First-principles data

When Al3InO4 (Amm2) is calculated with rSCAN (remark: doubtful: the cell and its end members may not have kept one structure), the energy of mixing from InO and AlO in the I4/mmm structure is -19.56 meV/atom.

When a nanosheet of InGa₅Te₄S₂ (Cm, monoclinic) (3 layers) is calculated with BEEF-vdW (remark: doubtful), the electron affinity is 4.43 eV.